{"formula": "L11 CoPt", "sg": "R-3m", "case": "(11-20) surface, 8.0 Å film", "xc": "GGA-PBEsol", "γ_surf [J/m²]": 2.42}
{"formula": "B32 sodium thallide", "case": "(001) facet, 11.2 Å film", "xc": "PET-MAD-S 1.6 (machine-learned potential)", "γ_surf [J/m²]": 0.43}
{"formula": "Hf3Ge2", "sg": "P4/mbm", "case": "(100) surface, 10.7 Å film", "xc": "MACE-MPA-0 (machine-learned potential)", "γ_surf [J/m²]": 2.02}
{"formula": "GaAl2Sb2As", "sg": "Imm2, no. 44", "case": "(100) facet, 8.6 Å film", "xc": "r2SCAN+D3(BJ)", "remark": "doubtful: it includes the strain energy of another functional's geometry", "γ_surf [J/m²]": 0.75}
{"formula": "MgCdZnO3", "sg": "Cm, no. 8", "case": "(010) facet, 5.0 Å film", "xc": "GGA-PBE", "remark": "doubtful: it includes the strain energy of another functional's geometry", "γ_surf [J/m²]": 1.02}
{"formula": "nickel", "case": "(110) facet, 4.9 Å film", "xc": "GGA-PBEsol", "γ_surf [J/m²]": 2.74, "experiment": "Ni (Fm-3m): mean surface energy 2.28 J/m²"}
{"formula": "tungsten mononitride", "sg": "P63mc, no. 186", "case": "(10-10) facet, 7.6 Å film", "xc": "rev-vdW-DF2", "γ_surf [J/m²]": 1.72}
{"formula": "BiSi2NbO8", "sg": "I-4m2", "case": "(100) surface, 6.9 Å film", "xc": "MACE-MPA-0 (machine-learned potential)", "γ_surf [J/m²]": 0.45}